Calculated properties

A neutral Mo vacancy (site 1 of 2) in TaW3Mo2N6 in Cm (36-atom cell, from the pure elements) was studied in MACE-MPA-0 (machine-learned potential), where its defect formation energy equals 0.2 eV.
A neutral Hg-on-S antisite in CdHgSTe in I212121 (32-atom cell, from the pure elements) was studied in PBEsol, where its defect formation energy equals 1.9 eV.
A neutral sulfur vacancy defect (v_{S}) (site 2 of 4) in Cd5ZnS4Te2 in P3m1 (supercell size: 36 atoms, reference: pure elements) was studied in r²SCAN+SOC (remark: doubtful: it includes the strain energy of another functional's geometry), where its defect formation energy equals 3.0 eV.
Within PBEsol, a neutral indium-on-gallium antisite defect (In_{Ga}) (site 3 of 3) in In3Ga3Al2N8 in Pm (supercell size: 32 atoms, reference: pure elements) is found to have a defect formation energy of 1.2 eV.
Within r2SCAN, a neutral cadmium-on-mercury antisite defect (Cd_{Hg}) (site 2 of 2) in Cd2Hg3Te5 in Cm (supercell size: 30 atoms, reference: pure elements) is found to have a defect formation energy of -0.7 eV.
Within SevenNet-0 (machine-learned potential), a neutral manganese-on-antimony antisite defect (Mn_{Sb}) (4-fold site) in CaMnSb2 in P4/nmm (supercell size: 32 atoms, reference: pure elements) (remark: not the ground state) is found to have a defect formation energy of 2.5 eV.
A neutral tin self-interstitial (Sn_{i}) in SnSi2Ge3 in Cc (supercell size: 36 atoms, reference: pure elements) was studied in LDA (remark: doubtful: it includes the strain energy of another functional's geometry), where its defect formation energy equals 3.3 eV.
Within HSE06, a neutral silver vacancy defect (v_{Ag}) (site 1 of 4) in Ag3AsO4 in P-1 (supercell size: 32 atoms, reference: pure elements) (remark: doubtful: it includes the strain energy of another functional's geometry) is found to have a defect formation energy of 1.3 eV.